{"compound": "YAG (yttrium aluminum garnet)", "system": "Si-for-Al substitution (Si_Al), at the 24d position, 4 × O at ⟨d⟩ = 1.77 Å", "method": "HSE06", "d_min(Si–O), q = +1 [Å]": 1.64, "off-center distance of the Si dopant, charge state +1 [Å]": 0.00, "d_min(Si–O), q = 0 [Å]": 1.64, "off-center distance of the Si dopant, charge state 0 [Å]": 0.02}
{"compound": "monoclinic tungstic oxide", "space_group": "P2_1/c", "system": "Si interstitial (Si_i)", "method": "r²SCAN", "d_min(Si–O), q = +4 [Å]": 1.66}
{"compound": "rhombohedral lead zirconate titanate 50/50", "space_group": "R3m", "system": "Si-for-Zr substitution (Si_Zr)", "method": "r²SCAN", "remark": "this charge state isn't settled", "d_min(Si–O), q = -2 [Å]": 1.66, "off-center distance of the Si dopant, charge state -2 [Å]": 0.77}
{"compound": "monoclinic hafnium zirconate", "space_group": "P2_1", "system": "Si-for-Zr substitution (Si_Zr), ordered alloy", "method": "DD-RSH-CAM", "remark": "this charge state isn't settled", "d_min(Si–O), q = -2 [Å]": 1.74, "off-center distance of the Si dopant, charge state -2 [Å]": 0.53}